DFT results

Compound & Symmetry & System & Theory & Remark & Result \\
\hline
GaSb & - & nitrogen interstitial defect (N_i), in the growth that favours it most, with chemical potentials relative to the elements of -1.03 eV for N & r2SCAN+rVV10 with HSE06 band edges + a polaron self-interaction correction & an unsure finite-size correction; a lower state may be missing; not checked against measurements & formation energy with Fermi level at valence band top (charge 0) 3.65 eV \\
monoclinic ZrO2 & P21/c & Mg on Zr's site, charge -1, spin 1/2, about C1 symmetry, nucleus: Mg with 6 O at 2.02 to 2.23 Å, part of the defect, 2.18 Å from the atom with the most spin & HSE06 & this charge is never the stable one; the isotropic part lacks core polarization & principal ²⁵Mg hyperfine value (smallest in size) 1.49 MHz; principal ²⁵Mg hyperfine value (middle in size) 2.24 MHz; principal ²⁵Mg hyperfine value (largest in size) 2.25 MHz \\
the reaction Ru(dmpd)2(g) + 39 O3(g) → Ru(s) + 14 CO2(g) + 39 O2(g) + 11 H2O(g) & - & dmpd: 2,4-dimethylpentadienyl & RPBE//rev-vdW-DF2 & this method missed its lab check, putting depositions too far uphill & electronic reaction energy -137.76 eV; reaction free energy with each gas at 1 bar (200 °C) -153.86 eV; reaction free energy with each gas at 1 bar (300 °C) -157.35 eV; reaction free energy with each gas at 1 bar (400 °C) -160.75 eV \\
Mo(110) with 0.9 F per nm² on its terrace & - & etch step *MoO2F + *F → MoO2F2(g) (the Mo is an adatom, and takes F from the terrace), 1.12 nm² cell & rev-vdW-DF2//r2SCAN+rVV10 & not checked against measurements & activation barrier 0.70 eV; reverse barrier (from the adsorbed products) 0.16 eV; overall barrier (largest rise from any state to a later one, desorption included) 4.29 eV \\
Σ3 (55-1)/(117)[1-10] asymmetric tilt grain boundary in fluorite CoSi2 & - & - & LAK + Landauer transport & the same calculation in r2SCAN missed its lab check on pure metals' clean boundaries; may depend on the cell's size & specific resistance 1.80 fΩ m²; mean electron reflection probability (incident from the (55-1) grain) 59.1 %; mean electron reflection probability (incident from the (117) grain) 58.4 %; Landauer conductance per area 0.3259 ×10¹⁵ S/m² \\
the gas-phase dissociative ionization e⁻ + SnOBr → SnO⁺ + Br + 2 e⁻ & - & - & B2GP-PLYP-D3(BJ)//ωB97X-D3(BJ) & not checked against measurements & thermochemical threshold energy at 0 K 10.92 eV \\
gas-phase dissociative electron attachment e⁻ + SiMeCl2 → SiCl2 + CH3⁻ & - & - & r2SCAN-D4//ωB97X-D3(BJ) & not checked against measurements & thermochemical threshold energy at 0 K 2.26 eV \\
the aqueous cleavage of the Si-Cl bond of SiCl(OH)2-Cl by HF2⁻ & - & 3 further explicit waters, etchant at 1 mol/L, associative path & ωB97M-V/C-PCM//B3LYP-D4 & this method missed its lab check & Gibbs energy of the reactant complex relative to the separated reactants (25 °C) -2.1 kJ/mol; Gibbs energy of the first transition state relative to the separated reactants (Si-F forms, 25 °C) 30.1 kJ/mol; Gibbs energy of the intermediate relative to the separated reactants (adduct, 25 °C) -28.6 kJ/mol; Gibbs energy of the second transition state relative to the separated reactants (Si-Cl breaks, 25 °C) -25.4 kJ/mol; Gibbs energy of the product complex relative to the separated reactants (25 °C) -80.6 kJ/mol \\
gaseous AgC10H19N2, the monomer of Ag2(C10H19N2)2 (C10H19N2 has SMILES CC(C)(C)N=C1CCC(C)(C)[N-]1) & - & from the crystal with space group P21/c, 2 formula units per primitive cell & rev-vdW-DF2 & - & dipole moment 0.49 D \\
bilayer of MoSSe (S-Mo-Se from the bottom) on MoSe2 midway between AbA BcB and AbA CaC stacking & - & sites lettered from the bottom, anions in capitals, strained to a common lattice & LDA & not checked against measurements & energy relative to AbA BcB stacking 26.14 meV per unit cell; interlayer spacing between the facing atomic planes 3.084 Å; electrostatic potential step (vacuum above minus below) 591.3 mV \\
an interstitial H2 molecule in amorphous In-Ga-Zn oxide (In:Ga:Zn = 3:2:1) & - & Fermi level at the conduction band minimum, against H2 gas & HSE06 & a learned potential made the glass; not checked against measurements & standard deviation over sites beside voids of the formation energy (charge 0, where H2 stays whole) 0.12 eV \\
appearance of O⁺ from gaseous OsOF4 under electron impact (co-products: OsF4 + 2 e⁻) & - & - & PBE0-D3(BJ)//ωB97X-D3(BJ) & not checked against measurements; a ground state's spin is unsure & thermochemical threshold energy at 0 K 18.42 eV \\
polar o-phase ZrO2 with Ce on 6.25% of cation sites, the dopants occupying neighbouring cation planes one after another, perpendicular to the Pca2_1 c axis & - & stress-free, Zr30Ce2O64 cell & r²SCAN & not checked against measurements & mean optical permittivity 5.16 \\
intermediate in the aqueous oxidation of the Si-Ge bond of Si(OSiH3)2(GeH3)-GeH3 (a cluster model of SiGe under its native oxide) by H2O2 & - & 3 further explicit waters, etchant at 1 mol/L, multistep oxidation; at this point: adduct & ωB97M-V/SMD//B3LYP-D4 & - & Si-Ge Wiberg bond order (bond to the leaving group) 0.88; intrinsic atomic orbital charge on the central Si 1.14 e; intrinsic atomic orbital charge on the leaving Ge 0.15 e \\
dissociation of adsorbed CH3C into CH2C* and H* on Si-terminated NbSi2(10-12) & - & - & rev-vdW-DF2 & not checked against measurements & reaction energy (each species adsorbed separately) 0.03 eV \\
AlN & P63mc & Se on N's site at the inversion domain boundary of the type IDB* on (10-10), charge +1 & HSE06 on r2SCAN geometries & not checked against measurements & segregation energy (on the site nearest the fault plane, negative if bound) 0.117 eV; segregation energy (on the lowest site near the fault, negative if bound) -0.086 eV \\
gas-phase dissociative electron attachment e⁻ + TaCl2(OEt) → TaCl(OEt)⁻ + Cl & - & - & ωB97M-V//ωB97X-D3(BJ) & not checked against measurements; spin-contaminated; a ground state's spin is unsure & thermochemical threshold energy at 0 K 3.88 eV \\
baddeleyite-type HfO2 & - & rhodium interstitial defect (Rh_i), charge +3, atom: Rh with 6 O at 2.01 to 2.16 Å and 2 Hf at 2.59 Å, part of the defect & PBEsol ΔSCF on r2SCAN geometries & such values missed their lab check, which had only other elements; less sure, as charge may have moved towards the hole & core-level Rh 3d binding-energy shift (relative to Rh on Hf's site at charge -1) 1.79 eV \\
gas-phase F⁺ formation via e⁻ + CHF=CF → F⁺ + C2HF + 2e⁻ & - & parent molecule: 1,2-difluorovinyl radical & r2SCAN-D4//ωB97X-D3(BJ) & not checked against measurements & thermochemical threshold energy at 0 K 20.24 eV \\
amorphous oxide with a metal composition of In:Ga:Zn = 1:4:1 & - & Ga atom (bonded to 4 O; 3.77 Å from the defect) (the higher in shift of 2 such) at an O vacancy holding one H (charge -1; as H on metal; the missing O was bonded to 1 In and 2 Ga; nearest metals Ga at 1.4 Å, In at 1.9 Å, Ga at 2.1 Å, In at 3.4 Å and Ga at 3.5 Å) & r²SCAN & not checked against measurements; a learned potential made the glass; metals trap two of the electrons, and in HSE06 such forms are almost never as stable as charge +1; without the cell's charged background, about 0.2 eV higher per unit of positive charge; with the core hole its sign may differ & initial-state Ga 1s binding-energy shift (relative to its element's mean in the defect-free film) 0.25 eV; initial-state Ga 1s binding-energy shift (relative to the same atom without the defect) 0.04 eV \\
aqueous species Mn(C2H3N3)(H2O)5²⁺ & - & octahedral, sextet, ligand bound by 1 ring N, protonated at ring N; ligand, in any protonation state: 1,2,4-triazole & ωB97M-V/SMD//B3LYP-D4 with no outer waters & - & Wiberg bond order from Mn to the ligand's ring N 0.19; lowest Wiberg bond order from Mn to water 0.14; highest Wiberg bond order from Mn to water 0.15 \\
a-InGaZnO4 (low density, 4.75 g/cc) & - & In atom (bonded to 4 O; to 5 O without the defect; 2.42 Å from the defect) at an O vacancy (charge +2; the missing O was bonded to 1 In, 1 Ga and 1 Zn; nearest metals In at 2.4 Å, Zn at 2.5 Å, Ga at 3.0 Å, Ga at 3.4 Å and Zn at 3.8 Å) & HSE06 on r2SCAN geometries & such values missed their lab check, which had only other elements; a learned potential made the glass; includes a lasting rearrangement of the glass & quadrupole coupling C_Q of ¹¹⁵In 415 MHz \\
RhH(PF3)4(g) + AlH(CH3)2(g) → RhAl(s) + 4 PF3(g) + 2 CH4(g) & - & - & r2SCAN+rVV10//rev-vdW-DF2 & this method missed its lab check, putting depositions too far uphill & electronic reaction energy -1.49 eV; reaction free energy with each gas at 1 bar (200 °C) -4.07 eV; reaction free energy with each gas at 1 bar (300 °C) -4.60 eV; reaction free energy with each gas at 1 bar (400 °C) -5.10 eV \\
GaN & - & pair made of fluorine on the nitrogen site and phosphorus on the nitrogen site (F_N–P_N), in its lowest form at each charge & DD-r2SCAN & not checked against measurements & lowest principal value of the elastic dipole (positive if it expands the crystal) (charge 0) 13.9 eV; middle principal value of the elastic dipole (positive if it expands the crystal) (charge 0) 27.8 eV; highest principal value of the elastic dipole (positive if it expands the crystal) (charge 0) 33.8 eV \\